Simulation summary

Q: What does r2SCAN+rVV10 give for GaSiTe (R-3m)?
A: The computed bandgap energy is 0.78 eV.

Q: What does r2SCAN meta-GGA give for ScZr2N3 (P4/nmm, #129)?
A: The computed bandgap energy is 0.00 eV.

Task: estimate the r2SCANh result for In5SnIrSi2O8S (I4, #79).
Answer: computed bandgap energy 2.19 eV

Task: estimate the HSE06 hybrid DFT result for DyBO3 (R-3c) (remark: 4f levels left out).
Answer: computed bandgap energy 6.92 eV

Q: What does HSE06 hybrid DFT give for Bi2In2Te5 (P-3m1)?
A: The computed bandgap energy is 0.61 eV.

Task: estimate the HSE06 hybrid DFT result for PbSnS2 (Pmc2_1, #26).
Answer: computed bandgap energy 1.18 eV
As measured, PbSnS2 (Pnma) has an optical gap of 1.05 eV.

Q: What does r2SCAN+rVV10 give for MgBeSe2 (P-4m2, #115)?
A: The computed bandgap energy is 3.24 eV.

Task: estimate the HSE06 hybrid DFT result for GaHf2TaO8 (I-42m, #121).
Answer: computed bandgap energy 5.25 eV

Q: What does HSE06 hybrid DFT give for ScNb3O6 (P6322)?
A: The computed bandgap energy is 2.05 eV.

Q: What does HSE06 hybrid DFT give for CaLaBC2 (I4mm, #107)?
A: The computed bandgap energy is 0.08 eV.

Task: estimate the r2SCAN meta-GGA result for Ca2AgN (P-1, #2).
Answer: computed bandgap energy 0.00 eV

Task: estimate the r2SCAN meta-GGA result for RuSn2 (Cmce, #64).
Answer: computed bandgap energy 0.00 eV

Task: estimate the TASK result for ZrNbWO6(AsO4) (P4_2, #77).
Answer: computed bandgap energy 2.39 eV

Task: estimate the r2SCAN meta-GGA result for Cu2HgSnSe2S2 (C2, #5).
Answer: computed bandgap energy 0.00 eV

Task: estimate the r2SCAN+rVV10 result for NaW3Te3 (P6_3/m, #176).
Answer: computed bandgap energy 0.00 eV

Task: estimate the r2SCAN meta-GGA result for CuZnAuSiTe4 (I-4).
Answer: computed bandgap energy 0.23 eV